Calculated properties

When the gas-phase DEA channel NiPr + e⁻ → CH3CHN⁻ + CH3 (parent molecule: isopropylnitrene) is calculated with ωB97M-V//ωB97X-D3(BJ) (remark: not checked against measurements), the Eth (thermochemical, 0 K) is 0.29 eV.

When an ordered monolayer of the carboxylic acid C7H6O2 (R-COOH → RCOO* + H*, R = phenyl, H* on a surface anion) on clean TiO2 anatase (101) (2.58 molecules per nm², 1 per cell) is calculated with rev-vdW-DF2 (remark: this kind of calculation missed its lab check; such tilts were far too large), the chain tilt angle from the surface normal is 50 °.

When h-BN-like bulk Al0.67Sc0.33N (layers kept flat) with 6.25% of the cations replaced by Mg and 2.08% of the N atoms removed for charge compensation (stress-free, one quasi-random Al29Sc16Mg3N47 cell) is calculated with PBEsol (remark: not checked against measurements), the a-axis lattice parameter is 3.460 Å and the cell parameter c is 4.270 Å.

When BCl3* on Cu(111) is calculated with detailed balance with unit sticking on r²SCAN+rVV10//rev-vdW-DF2 (remark: the same calculation in rev-vdW-DF2 missed its lab check on binding energies), the log10 of the desorption rate constant in s⁻¹ at 200 °C is 7.8, the log10 of the desorption rate constant in s⁻¹ at 300 °C is 9.2 and the log10 of the desorption rate constant in s⁻¹ at 400 °C is 10.1.